Q: What does r²SCAN give for an O atom (bonded to 1 Ga and 2 Zn; 2.72 Å from the defect) at interstitial H (charge -1; as H on metal; nearest metals Ga at 1.6 Å, Zn at 2.9 Å, Ga at 3.2 Å, In at 3.2 Å and Ga at 3.3 Å) in InGaZnO4 with an amorphous structure (remark: not checked against measurements; a learned potential made the glass; usually not the lowest form at this charge; without the cell's charged background, about 0.2 eV higher per unit of positive charge; with the core hole its sign may differ)?
A: The initial-state contribution to the O 1s binding energy shift from the average over O atoms in the defect-free film is 0.18 eV and the initial-state oxygen 1s core-electron binding energy minus that of the same atom without the defect is -0.06 eV.

Task: estimate the r²SCAN result for an O atom (bonded to 3 In and 1 Ga; 3.83 Å from the defect) at interstitial H (charge +1; as a hydroxyl; nearest metals Zn at 2.3 Å, Ga at 2.4 Å, Zn at 2.7 Å, In at 2.8 Å and Ga at 2.9 Å) in amorphous In-Ga-Zn-O (In:Ga:Zn = 3:1:2) (remark: not checked against measurements; a learned potential made the glass; without the cell's charged background, about 0.2 eV higher per unit of positive charge; with the core hole its sign may differ).
Answer: initial-state contribution to the O 1s binding energy shift from the average over O atoms in the defect-free film 0.57 eV and initial-state oxygen 1s core-electron binding energy minus that of the same atom without the defect 0.07 eV

Task: estimate the r²SCAN result for an O atom (bonded to 4 In; 3.12 Å from the defect) at an O vacancy holding two H (charge 0; as two H on metals; the missing O was bonded to 4 In; nearest metals In at 2.1 Å, In at 2.4 Å, In at 2.7 Å, In at 2.8 Å and In at 3.5 Å) in In2O3 with an amorphous structure (remark: not checked against measurements; a learned potential made the glass; includes a lasting rearrangement of the glass; with the core hole its sign may differ).
Answer: initial-state contribution to the O 1s binding energy shift from the average over O atoms in the defect-free film 0.43 eV and initial-state oxygen 1s core-electron binding energy minus that of the same atom without the defect 0.16 eV

Q: What does r²SCAN give for an O atom (bonded to 1 In, 1 Ga and 2 Zn; 2.95 Å from the defect) at interstitial H (charge -1; as H on metal; nearest metals Zn at 1.7 Å, Zn at 1.8 Å, Ga at 2.2 Å, Zn at 2.9 Å and Zn at 3.1 Å) in amorphous In-Ga-Zn-O (In:Ga:Zn = 1:1:2) (remark: not checked against measurements; a learned potential made the glass; usually not the lowest form at this charge; includes a lasting rearrangement of the glass; without the cell's charged background, about 0.2 eV higher per unit of positive charge; with the core hole its sign may differ)?
A: The initial-state contribution to the O 1s binding energy shift from the average over O atoms in the defect-free film is 0.20 eV and the initial-state oxygen 1s core-electron binding energy minus that of the same atom without the defect is 0.00 eV.

Q: What does r²SCAN give for an O atom (bonded to 2 In and 2 Zn; 2.30 Å from the defect) at an O vacancy holding one H (charge -1; as H on metal; the missing O was bonded to 2 In and 2 Zn; nearest metals In at 1.6 Å, In at 1.9 Å, In at 2.5 Å, Zn at 2.5 Å and Zn at 2.8 Å) in amorphous In-Ga-Zn-O (In:Ga:Zn = 5:1:6) (remark: not checked against measurements; a learned potential made the glass; it may ionize in a larger cell; metals trap two of the electrons, and in HSE06 such forms are almost never as stable as charge +1; includes a lasting rearrangement of the glass; without the cell's charged background, about 0.2 eV higher per unit of positive charge; with the core hole its sign may differ)?
A: The initial-state contribution to the O 1s binding energy shift from the average over O atoms in the defect-free film is 0.10 eV and the initial-state oxygen 1s core-electron binding energy minus that of the same atom without the defect is 0.24 eV.

Q: What does r²SCAN give for an O atom (bonded to 1 In, 1 Ga and 2 Zn; 3.99 Å from the defect) at an O vacancy holding one H (charge -1; as H on metal; the missing O was bonded to 3 In and 1 Zn; nearest metals In at 2.2 Å, In at 2.2 Å, Zn at 2.3 Å, In at 2.3 Å and Ga at 3.2 Å) in amorphous In-Ga-Zn-O (In:Ga:Zn = 4:2:3) (remark: not checked against measurements; a learned potential made the glass; it may ionize in a larger cell; metals trap two of the electrons, and in HSE06 such forms are almost never as stable as charge +1; without the cell's charged background, about 0.2 eV higher per unit of positive charge; with the core hole its sign may differ)?
A: The initial-state contribution to the O 1s binding energy shift from the average over O atoms in the defect-free film is 0.17 eV and the initial-state oxygen 1s core-electron binding energy minus that of the same atom without the defect is -0.72 eV.

Q: What does r²SCAN give for an O atom (bonded to 3 In; to 4 In without the defect; 3.95 Å from the defect) at an O vacancy (charge 0; the missing O was bonded to 2 In and 2 Ga; nearest metals In at 1.9 Å, Ga at 2.2 Å, In at 2.3 Å, Ga at 2.4 Å and In at 2.9 Å) in amorphous In-Ga-Zn-O (In:Ga:Zn = 3:2:1) (remark: not checked against measurements; a learned potential made the glass; with the core hole its sign may differ)?
A: The initial-state contribution to the O 1s binding energy shift from the average over O atoms in the defect-free film is -0.36 eV and the initial-state oxygen 1s core-electron binding energy minus that of the same atom without the defect is -0.23 eV.

Q: What does r²SCAN give for an O atom (bonded to 2 Ga and 1 Zn; 2.87 Å from the defect) at interstitial H (charge -1; as H on metal; nearest metals Zn at 1.6 Å, Zn at 1.8 Å, Zn at 1.9 Å, Zn at 3.3 Å and Zn at 3.4 Å) in amorphous Ga-Zn oxide (Ga:Zn = 1:5) (remark: not checked against measurements; a learned potential made the glass; usually not the lowest form at this charge; without the cell's charged background, about 0.2 eV higher per unit of positive charge; with the core hole its sign may differ)?
A: The initial-state contribution to the O 1s binding energy shift from the average over O atoms in the defect-free film is 0.17 eV and the initial-state oxygen 1s core-electron binding energy minus that of the same atom without the defect is -0.05 eV.